Computed values

compound; space group; system; theory; remark; formation energy [eV]
NiCuAl2; Cm, no. 8; neutral Ni antisite on the Al site (next to 9 Al and 3 Ni), 36-atom supercell, referenced to the pure elements; SOGGA; doubtful: it includes the strain energy of another functional's geometry; -0.35